First-principles data

With optPBE-vdW, we obtain for c-BP (uniaxially strained by -1% along [110]) a strain-induced change in total energy of 1.445 meV per atom and an axial stress under uniaxial loading (tensile positive) of -3.818 GPa.
Calculations on tetragonal LiAlI4 (space group I-4, #82) (biaxially strained by -1.5% in the (100) plane, cell otherwise fixed) with DFT-PBEsol yield a strain-induced change in total energy of 0.970 meV per atom and an average in-plane stress (tensile positive) of -0.280 GPa.
With DFT-PBEsol, we obtain for wurtzite ZnS (uniaxially strained by -1.6% along [11-20]) a strain-induced change in total energy of 1.558 meV per atom and an axial stress under uniaxial loading (tensile positive) of -1.529 GPa.
Calculations on hexagonal BaAgP (space group P-6m2, #187) (uniaxially strained by -4.5% along [0001]) with DFT-PBEsol yield a strain-induced change in total energy of 14.18 meV per atom and an axial stress under uniaxial loading (tensile positive) of -3.959 GPa.
Calculations on ZnAl2O4 spinel (space group Fd-3m) (-2.25% uniaxial strain along [111], other dimensions held) with mBEEF yield a strain-induced change in total energy of 6.277 meV per atom and an axial stress under uniaxial loading (tensile positive) of -9.495 GPa.
With DFT-PBEsol, we obtain for tetragonal ordered ZnSn0.5Si0.5N2 (space group I-4, #82) (+1% (001) biaxial strain) a strain-induced change in total energy of 1.518 meV per atom and an average in-plane stress (tensile positive) of 2.056 GPa.
With PET-OMAD-S+D3(BJ) (machine-learned potential), we obtain for trigonal GaAl2P3 (space group P3m1, #156) (ε = -2.4% along [0001], all other strain components zero) a strain-induced change in total energy of 5.889 meV per atom and an axial stress under uniaxial loading (tensile positive) of -4.010 GPa.
Calculations on monoclinic SrAl2O4 (space group C2, #5) (+0.75% (010) biaxial strain) with DFT-PBEsol yield a strain-induced change in total energy of 0.646 meV per atom and an average in-plane stress (tensile positive) of 1.004 GPa.